Calculated properties

formula, case, functional, remark, ⁶⁹Ga isotropic HFC constant [MHz], principal value of A(⁶⁹Ga) with the smallest magnitude [MHz], principal value of A(⁶⁹Ga) with the second-largest magnitude [MHz], principal ⁶⁹Ga hyperfine coupling constant of largest magnitude [MHz]
a-Ga2O3, "Ga atom (neighbours O at 1.82, 1.83 and 1.83 Å; nearest metal Ga at 2.61 Å; 4.83 Å from the defect) with the most spin in its sphere at an O vacancy holding one H (charge 0; as H on metal; the missing O was bonded to 3 Ga; nearest metals Ga at 1.7 Å, Ga at 1.8 Å, Ga at 2.4 Å, Ga at 3.0 Å and Ga at 3.2 Å)", LAK on r²SCAN geometries, not checked against measurements; a learned potential made the glass; the isotropic part lacks core polarization; this form is never the stable one in HSE06, 1141, 1072, 1074, 1277